Calculated properties

Formula, Symmetry, Case, Theory, Remark, Result
AgCo2BO4, "I-42m, #121", -, PET-OMat-S (machine-learned potential), not the ground state, VRH shear modulus G 45.24 GPa; Hill Young's modulus EH 122.7 GPa; single-crystal elastic constant C11 218.6 GPa; single-crystal elastic constant C12 135.2 GPa; single-crystal elastic constant C13 121.8 GPa; single-crystal elastic constant C33 142.2 GPa
AuPd2Sn2Sb, R-3m, -, r²SCAN, -, crystallographic density Dx 9.754 g/cm^3; average nearest-neighbour interatomic distance 2.746 angstrom; a 4.577 angstrom; unit-cell parameter c 21.64 angstrom; Pd-site bond length averaged over the 8 nearest neighbours 2.788 angstrom
Na3H2F, "Immm, #71", -, r²SCAN, -, computed band gap Eg 4.33 eV
CoPt8, "I4/mmm, #139", -0.75% biaxial strain in the (001) plane, r²SCAN, without LO-TO splitting, highest optical phonon frequency at Γ 192 cm⁻¹
La3YAl8, "P3m1, #156", -, PET-OMat-S (machine-learned potential), -, VRH shear modulus G 48.08 GPa; Hill Young's modulus EH 116.5 GPa; single-crystal elastic constant C11 135.5 GPa; single-crystal elastic constant C12 33.36 GPa; single-crystal elastic constant C13 40.08 GPa; single-crystal elastic constant C33 109.8 GPa
Be2CdSe3, "Cc, #9", -, GGA-PBEsol, -, electron effective mass 0.19 m0
Y2AuZn, "P4/mmm, #123", -, GGA-PBEsol, -, single-crystal elastic constant C13 58.30 GPa; single-crystal elastic constant C33 115.2 GPa; single-crystal elastic constant C44 42.90 GPa; ν (Hill average) 0.298; isotropic aggregate VP 3.941 km/s; vt (polycrystal) 2.114 km/s
BSiPN4, "R3, #146", +3% biaxial strain in the (10-10) plane, sX-LDA, -, "computed direct gap Eg,dir 5.452 eV"